Relaxed structures from a DFT study of a Ga dangling bond (backed by three As) near the interface of Al2O3 on In0.5Ga0.5As(110)

They can include metastable forms and reference structures, such as a clean host or a free molecule. Learned potentials proposed many of the starting structures, and made any amorphous part.

A reaction's end (Al60As54Ga30H4In24O90), relaxed in HSE06:
262
Lattice="11.849 0 0 0 12.4576 0 0.4713 -0.3127 30.4117" pbc="T T T"
As 1.657 4.138 0.151
As 1.633 8.236 0.192
As 7.364 8.261 0.185
As 1.641 12.448 0.311
As 7.816 4.137 0.431
Ga 3.104 6.199 0.491
Ga 9.075 1.905 0.648
Ga 8.902 6.453 0.662
Ga 8.952 10.023 0.727
Ga 2.738 10.305 0.826
As 7.753 12.278 0.828
Ga 2.77 2.107 0.875
H 8.576 12.289 2.103
In 0.235 4.134 2.36
In 0.285 8.222 2.442
In 6.127 4.17 2.502
In 6.072 8.216 2.473
In 0.18 12.366 2.494
As 10.501 2.037 2.625
As 4.474 2.121 2.628
As 4.453 6.17 2.582
As 10.451 6.202 2.557
As 10.466 10.247 2.639
As 4.422 10.262 2.608
In 5.856 12.402 2.697
Ga 9.016 2.022 4.645
As 1.702 4.122 4.577
As 7.673 4.109 4.617
Ga 9.049 6.19 4.633
As 1.749 8.222 4.62
As 7.644 8.245 4.587
As 1.738 12.401 4.621
Ga 3.076 2.057 4.697
Ga 3.138 6.158 4.66
Ga 3.083 10.31 4.692
Ga 9.008 10.318 4.654
As 7.614 12.405 4.666
In 0.137 -0.048 6.694
As 10.383 2.019 6.714
In 0.126 4.099 6.672
In 6.077 4.098 6.709
As 4.476 6.164 6.729
As 10.385 6.174 6.717
In 0.124 8.25 6.672
In 6.07 8.239 6.69
As 4.482 10.323 6.721
As 10.386 10.335 6.705
In 6.057 -0.043 6.774
As 4.46 2.033 6.755
As 1.719 -0.051 8.781
As 7.655 -0.044 8.837
Ga 3.076 2.036 8.822
Ga 9.028 2.026 8.801
As 1.701 4.103 8.776
As 7.658 4.095 8.8
Ga 3.076 6.177 8.77
Ga 9.025 6.175 8.802
As 1.709 8.256 8.758
As 7.663 8.251 8.773
Ga 3.087 10.327 8.764
Ga 9.021 10.336 8.774
As 4.466 6.169 10.81
In 6.06 8.238 10.847
As 4.488 10.326 10.793
As 10.371 10.335 10.84
In 6.042 -0.03 10.909
In 11.982 -0.048 10.868
As 4.442 2.03 10.903
As 10.38 2.028 10.884
In 6.053 4.093 10.877
In 11.986 4.092 10.886
As 10.391 6.172 10.883
In 11.979 8.262 10.853
Ga 8.919 10.358 12.849
As 1.754 -0.083 12.933
Ga 8.984 2.034 12.95
As 1.766 4.097 12.949
Ga 3.114 6.18 12.866
Ga 9.001 6.175 12.95
As 1.758 8.263 12.9
Ga 3.163 10.328 12.861
As 7.588 -0.009 13.012
Ga 3.114 2.006 13.015
As 7.607 4.113 12.99
As 7.615 8.233 12.951
In 11.854 -0.106 14.879
As 10.462 2.059 14.949
In 11.951 8.33 14.932
As 10.274 10.296 14.86
As 4.587 10.396 14.874
In 12.043 4.112 15.033
As 4.381 6.169 14.979
As 10.436 6.181 14.99
In 6.007 8.219 15.04
In 5.995 4.089 15.087
As 4.455 2 15.153
In 6.239 0.001 15.309
Ga 2.612 6.455 16.695
Ga 3.028 10.309 16.735
As 1.622 -0.09 16.921
Ga 8.933 10.282 16.932
Ga 2.802 2.035 17.024
As 7.893 3.876 16.951
Ga 9.013 6.054 17.001
As 1.38 8.489 17.139
Ga 9.534 1.837 17.239
As 7.572 8.091 17.171
As 1.483 4.256 17.325
As 7.819 0.004 17.44
H 3.983 10.419 18
H 7.118 3.993 18.245
O 3.582 6.63 18.336
O 10.327 9.974 18.3
O 10.763 2.788 18.439
O 9.954 5.531 18.849
O 3.392 1.449 18.903
O 10.459 0.45 19.071
O 4.977 4.055 19.148
Al 11.298 4.397 19.061
Al 10.982 11.323 19.222
Al 2.095 0.133 19.29
Al 3.789 5.277 19.411
Al 3.857 7.841 19.58
Al 7.034 8.436 19.622
O 5.159 9.019 19.585
Al 9.732 9.092 19.735
O 8.042 9.863 19.697
O 0.793 11.165 19.734
O 8.755 7.65 19.876
Al 11.15 1.796 19.953
Al 4.014 2.675 20
O 6.262 11.559 20.075
O 2.775 4.077 20.238
O 1.096 1.352 20.271
Al 8.993 6.016 20.254
Al 4.851 10.606 20.335
O 3.196 11.271 20.254
O 5.93 2.291 20.426
Al 6.231 4.008 20.408
O 0.724 5.709 20.432
O 2.295 8.362 20.352
O 7.341 5.373 20.54
O 4.518 6.494 20.525
Al 1.885 10.1 20.542
O 10.93 3.594 20.719
O 11.278 8.525 20.68
Al 6.309 0.666 20.769
O 10.064 10.717 20.777
Al 8.092 11.188 20.775
Al 0.789 7.391 20.912
O 8.037 0.512 21.123
O 6.689 7.939 21.396
Al 1.657 4.613 21.497
Al 5.929 6.314 21.61
O 10.663 1.195 21.699
O 3.537 2.135 21.681
Al 1.844 1.782 21.796
O 5.437 4.497 21.924
O 9.826 5.919 21.87
Al 11.177 9.933 21.982
O 5.231 0.404 22.084
O 4.97 10.179 22.109
Al 9.007 1.399 22.238
Al 10.215 4.185 22.235
O 1.185 9.95 22.157
O 7.748 10.474 22.404
O 1.129 3.197 22.521
O 8.742 3.132 22.611
Al 6.446 9.247 22.552
O 2.615 5.43 22.728
O 0.567 7.078 22.723
O 1.406 0.499 22.966
Al 4.811 1.962 23
Al 10.628 7.141 23.003
Al 11.46 0.414 23.063
O 5.186 6.584 23.177
O 10.419 8.869 23.193
Al 4.75 11.598 23.243
Al 4.312 5.021 23.342
O 11.036 11.232 23.299
O 8.936 0.427 23.717
O 11.127 4.375 23.721
Al 1.957 9.657 23.723
O 2.883 8.176 23.836
O 6.442 1.958 23.891
Al 1.958 6.613 23.921
O 4.269 3.409 24.049
Al 7.948 11.379 23.957
Al 7.592 3.288 24.113
O 3.196 10.892 24.137
O 4.082 0.726 24.164
O 6.127 8.722 24.183
O 6.249 11.68 24.193
Al 0.461 2.986 24.3
O 11.176 1.55 24.374
Al 4.518 7.641 24.405
Al 2.339 0.559 24.489
O 10.118 6.697 24.621
Al 10.713 10.033 24.602
O 6.928 4.741 24.658
O 3.588 6.021 24.913
O 0.69 9.681 24.917
O 2.056 2.232 24.962
O 8.863 10.272 24.959
Al 9.501 1.272 25.229
Al 5.995 0.661 25.272
Al 11.23 5.327 25.261
O 8.814 2.907 25.352
O 0.899 6.39 25.393
Al 3.687 2.782 25.58
O 12.087 3.834 25.857
Al 6.547 8.494 25.899
O 2.047 -0.202 26.043
O 7.711 0.46 25.957
Al 3.316 11.028 25.976
O 7.52 7 26.071
O 4.815 8.163 26.124
Al 9.268 7.02 26.152
O 5.008 1.796 26.338
Al 6.845 5.298 26.287
O 4.925 11.46 26.306
O 10.768 10.309 26.376
Al 3.774 5.607 26.643
O 2.987 3.982 26.738
O 10.192 5.637 26.756
O 2.517 9.707 26.822
Al 0.65 9.942 26.77
Al 8.978 10.089 26.782
O 10.08 1.405 26.878
O 7.131 9.806 26.916
O 5.366 5.428 27.07
Al 1.176 6.811 27.139
Al 8.976 3.038 27.154
Al 1.316 3.662 27.252
O 9.446 8.36 27.276
O 2.892 6.959 27.431
O 7.721 4.292 27.483
Al 3.732 8.561 27.511
O 12.147 8.27 27.58
Al 7.916 0.331 27.719
Al 5.753 10.724 27.682
Al 1.755 0.314 27.826
O 0.939 1.97 27.82
O 0.737 5.264 27.946
O 0.496 11.452 27.958
O 9.068 11.458 27.972
Al 4.958 1.198 28.081
O 3.391 0.541 28.243
Al 11.08 1.847 28.237
O 6.28 -0.135 28.292
O 8.038 1.977 28.272
O 10.398 3.496 28.307
Al 10.851 5.199 28.342
O 4.737 9.572 28.472
Al 10.659 8.244 28.612
Al 10.717 11.472 28.775
Al 6.949 3.304 28.855
O 5.43 2.553 29.025
O 10.508 6.596 29.341
O 10.693 0.699 29.494
O 10.577 9.804 29.479
H 4.65 5.895 29.752

A reaction's end (Al60As54Ga30H4In24O90), relaxed in HSE06:
262
Lattice="11.849 0 0 0 12.4576 0 0.4713 -0.3127 30.4117" pbc="T T T"
As 1.644 4.132 0.143
As 1.623 8.233 0.189
As 7.356 8.264 0.177
As 1.628 12.439 0.319
As 7.822 4.145 0.436
Ga 3.092 6.193 0.483
Ga 9.074 1.908 0.651
Ga 8.9 6.462 0.66
Ga 8.944 10.025 0.722
Ga 2.729 10.298 0.833
As 7.748 12.28 0.826
Ga 2.756 2.101 0.868
H 8.568 12.29 2.103
In 0.219 4.126 2.352
In 0.276 8.216 2.44
In 6.116 4.16 2.494
In 6.059 8.207 2.463
In 0.163 12.353 2.499
As 10.491 2.027 2.633
As 4.463 2.11 2.613
As 4.44 6.159 2.572
As 10.442 6.198 2.554
As 10.45 10.235 2.639
As 4.409 10.252 2.618
In 5.844 12.391 2.691
Ga 8.999 2.002 4.649
As 1.687 4.103 4.566
As 7.659 4.091 4.611
Ga 3.124 6.138 4.65
Ga 9.03 6.174 4.625
As 1.738 8.204 4.617
As 7.622 8.227 4.583
As 1.721 12.382 4.625
Ga 3.059 2.038 4.677
Ga 3.069 10.294 4.706
Ga 8.989 10.297 4.653
As 7.596 12.385 4.664
As 4.442 2.005 6.729
As 10.365 1.989 6.718
In 0.102 4.074 6.655
In 6.059 4.07 6.7
As 4.458 6.136 6.719
As 10.365 6.151 6.704
In 0.108 8.225 6.665
In 6.047 8.215 6.687
As 4.458 10.297 6.745
As 10.365 10.306 6.703
In 0.116 12.378 6.699
In 6.038 12.385 6.771
As 1.689 -0.09 8.793
As 7.633 -0.082 8.836
Ga 3.04 1.997 8.777
Ga 9.008 1.986 8.808
As 1.674 4.069 8.757
As 7.642 4.059 8.787
Ga 3.055 6.141 8.756
Ga 9.002 6.145 8.784
As 1.69 8.221 8.752
As 7.638 8.22 8.769
Ga 3.066 10.293 8.8
Ga 9 10.301 8.772
As 4.419 1.979 10.829
In 6.022 4.043 10.849
As 4.452 6.132 10.789
In 6.035 8.213 10.847
In 11.958 8.225 10.844
As 10.346 10.296 10.84
In 6.012 -0.087 10.902
In 11.965 -0.098 10.897
As 10.352 1.973 10.899
In 11.946 4.05 10.861
As 10.363 6.136 10.86
As 4.445 10.282 10.857
Ga 3.094 6.143 12.835
Ga 3.081 1.963 12.906
As 1.739 4.061 12.911
Ga 8.932 6.106 12.894
As 1.734 8.221 12.89
As 7.601 8.198 12.941
Ga 8.903 10.332 12.855
As 1.736 -0.133 12.97
As 7.527 -0.07 13.029
Ga 8.958 1.955 12.974
As 7.574 4.037 12.957
Ga 3.158 10.28 12.982
As 4.365 6.149 14.94
As 10.326 6.114 14.927
In 11.856 8.231 14.853
As 10.268 10.273 14.864
As 4.456 1.973 15.01
As 10.477 1.971 14.958
In 11.963 4.093 14.959
In 6.012 8.196 15.038
In 11.926 12.273 15.008
In 5.976 4.081 15.054
As 4.459 10.274 15.109
In 6.162 -0.123 15.331
Ga 2.552 2.118 16.542
Ga 2.562 6.392 16.623
As 7.874 3.861 16.94
Ga 8.925 10.268 16.935
Ga 8.993 6.045 17.008
As 1.867 12.28 16.967
As 1.104 8.23 17.122
Ga 9.53 1.855 17.239
As 7.571 8.079 17.18
Ga 3.093 9.798 17.21
As 1.443 4.226 17.253
As 7.803 0.004 17.434
H 7.103 3.926 18.24
O 3.565 6.6 18.231
O 10.336 9.991 18.296
H 4.235 1.028 18.484
O 10.767 2.812 18.451
O 9.941 5.536 18.853
O 10.518 0.462 19.058
Al 11.291 4.423 19.097
O 3.625 1.32 19.171
O 5.013 4.078 19.168
Al 10.993 11.324 19.229
Al 2.07 0.053 19.347
Al 3.846 8.002 19.312
Al 3.847 5.35 19.396
Al 7.049 8.478 19.64
O 5.262 9.083 19.599
Al 9.747 9.112 19.735
O 8.066 9.903 19.698
O 0.81 11.137 19.735
Al 11.178 1.813 19.949
O 8.765 7.68 19.871
Al 4.084 2.785 20.134
O 6.267 11.614 20.11
O 2.812 4.129 20.223
O 1.17 1.371 20.265
Al 9.001 6.052 20.26
O 2.272 8.302 20.316
O 3.214 11.252 20.291
Al 6.278 4.067 20.421
O 0.677 5.662 20.393
O 4.564 6.639 20.388
Al 4.885 10.614 20.394
O 5.974 2.352 20.525
O 7.361 5.421 20.547
Al 1.917 10.035 20.51
O 10.921 3.584 20.732
O 11.277 8.526 20.68
Al 6.329 0.706 20.835
O 10.092 10.736 20.781
Al 8.108 11.217 20.785
Al 0.779 7.366 20.858
O 8.064 0.541 21.141
O 6.739 7.976 21.424
Al 1.665 4.625 21.484
Al 5.879 6.406 21.561
O 10.706 1.192 21.698
Al 1.865 1.797 21.822
O 3.546 2.215 21.756
O 5.383 4.583 21.87
O 9.841 5.934 21.869
Al 11.207 9.938 21.98
O 5.216 0.437 22.115
O 1.211 9.955 22.142
Al 9.052 1.418 22.246
Al 10.224 4.205 22.243
O 5 10.2 22.155
O 7.772 10.51 22.418
O 1.127 3.216 22.51
O 8.764 3.144 22.623
Al 6.482 9.27 22.579
O 2.617 5.447 22.716
O 0.572 7.062 22.688
O 1.433 0.513 22.981
Al 10.642 7.155 22.998
Al 11.487 0.421 23.076
Al 4.831 1.99 23.051
O 5.158 6.641 23.145
O 10.446 8.883 23.198
Al 4.314 5.063 23.334
O 11.062 11.241 23.3
Al 4.764 11.619 23.274
O 8.967 0.45 23.728
O 11.138 4.389 23.727
Al 1.969 9.69 23.717
O 2.882 8.204 23.843
O 6.464 1.979 23.914
Al 1.959 6.64 23.902
Al 7.969 11.41 23.973
Al 7.621 3.304 24.127
O 4.311 3.456 24.071
O 4.104 0.757 24.209
O 6.148 8.738 24.203
O 3.207 10.925 24.152
O 6.269 11.707 24.208
Al 0.476 3.01 24.305
O 11.202 1.565 24.38
Al 4.521 7.676 24.405
Al 2.357 0.587 24.511
O 10.13 6.713 24.619
Al 10.73 10.048 24.604
O 6.962 4.766 24.651
O 3.598 6.047 24.903
O 0.709 9.709 24.919
O 2.08 2.267 24.955
O 8.88 10.29 24.963
Al 9.529 1.291 25.241
Al 6.008 0.676 25.3
Al 11.241 5.346 25.263
O 8.841 2.924 25.363
O 0.909 6.412 25.384
Al 3.711 2.815 25.593
O 12.101 3.853 25.863
Al 6.556 8.506 25.916
O 7.731 0.474 25.967
Al 3.328 11.054 25.993
O 2.062 -0.172 26.063
O 7.532 7.015 26.083
O 4.821 8.185 26.13
Al 9.281 7.037 26.15
Al 6.861 5.313 26.283
O 4.94 11.486 26.317
O 5.028 1.824 26.361
O 10.783 10.328 26.378
Al 3.784 5.633 26.634
O 2.997 4.009 26.745
O 10.203 5.655 26.757
O 2.528 9.734 26.835
Al 0.662 9.964 26.774
Al 8.994 10.106 26.785
O 10.1 1.421 26.89
O 7.145 9.824 26.926
O 5.376 5.44 27.054
Al 1.186 6.833 27.131
Al 8.992 3.056 27.165
Al 1.329 3.684 27.263
O 9.46 8.377 27.275
O 2.902 6.981 27.428
O 7.732 4.307 27.485
Al 3.74 8.582 27.517
O 12.158 8.29 27.579
Al 7.933 0.347 27.73
Al 5.769 10.742 27.692
Al 1.768 0.332 27.848
O 0.954 1.988 27.828
O 0.748 5.29 27.945
O 0.505 11.47 27.965
O 9.083 11.472 27.979
Al 4.972 1.218 28.1
O 6.296 -0.117 28.302
O 3.406 0.558 28.265
Al 11.096 1.865 28.25
O 8.052 1.994 28.278
O 10.412 3.516 28.315
Al 10.864 5.22 28.344
O 4.75 9.59 28.478
Al 10.673 8.26 28.613
Al 10.729 11.487 28.785
Al 6.961 3.321 28.86
O 5.444 2.572 29.043
O 10.514 6.613 29.343
O 10.702 0.715 29.505
O 10.585 9.817 29.483
H 4.634 5.891 29.74
